Computed values

[PET-MAD-S 1.6+D3(BJ) (machine-learned potential)] TlKSe3(110) slab (#36), t_film = 6.0 Å: surface energy = 0.30 J/m2
[MEAM (force field)] Pt5Ni (Cmmm), (010) surface, 11.6 Å film: surface energy = 2.13 J/m2
[HSE06 hybrid DFT] Al2Ir3Mo(110) slab (#123), t_film = 4.1 Å (remark: doubtful: it includes the strain energy of another functional's geometry): surface energy = 2.81 J/m2
[r2SCAN meta-GGA] VCr2 (I4/mmm), (001) surface, 4.3 Å film (remark: doubtful): surface energy = 2.56 J/m2
[HSE06 hybrid DFT] PdRu3Zr2Si3(110) slab (#38), t_film = 3.5 Å (remark: doubtful: it includes the strain energy of another functional's geometry): surface energy = 2.35 J/m2
[HSE06 hybrid DFT] InAl3Sb4 (R3m), (11-20) surface, 6.6 Å film: surface energy = 0.58 J/m2
[PET-MAD-S 1.6 (machine-learned potential)] InIr(100) slab (#12), t_film = 12.0 Å (remark: doubtful: the cells may differ in a second way, such as a distortion that only some of them made, so their differences needn't come from the stated change): surface energy = 1.54 J/m2
[HSE12] Cu2AsSe2S (Cmc21), (010) surface, 7.3 Å film (remark: doubtful: it includes the strain energy of another functional's geometry): surface energy = 0.09 J/m2
[r2SCAN meta-GGA] Al2Pt3(10-11) slab (#194), t_film = 8.8 Å: surface energy = 1.69 J/m2
[GGA-PBEsol] Pt4IrSc5(110) slab (#123), t_film = 9.3 Å: surface energy = 1.42 J/m2
[DFT-LDA] Pb3SnO6 (R-3), (11-20) surface, 8.9 Å film (remark: doubtful: it includes the strain energy of another functional's geometry): surface energy = 0.94 J/m2
[GGA-PBEsol] Fe4MoTa(10-10) slab (#164), t_film = 12.1 Å (remark: doubtful): surface energy = 3.33 J/m2